First-principles data

one-shot HSE06 on r2SCAN+rVV10 orbitals and geometries gives a free-standing (010) film of 4 cation layers cut from antipolar orthorhombic (Pbca) HfO2 (indexed on a 10.0 × 5.2 × 5.0 Å cell, bare) (remark: not checked against measurements) an E_rel of the parent crystal (reference: bulk monoclinic P21/c) of 56.9 meV per cation. LDA on r2SCAN+rVV10 geometries predicts that a Pbcn ZrO2 (011) slab in vacuum (7 cation layers) (indexed on a 5.0 × 5.6 × 5.2 Å cell, bare) (remark: not checked against measurements) has an E_rel of the parent crystal (reference: bulk monoclinic P21/c) of 198.1 meV per cation. r2SCAN on r2SCAN+rVV10 geometries predicts that a polar o-phase (Pca21) Hf0.5Zr0.5O2 (100) film with 2 layers of metal ions and vacuum on both sides (polar axis c, Hf and Zr in alternate planes, in-plane lattice relaxed, with areas as cut, bare, faces named by its polarization as cut) (remark: not checked against measurements) has an E_rel of the parent crystal (reference: bulk monoclinic P21/c) of 54.6 meV per cation.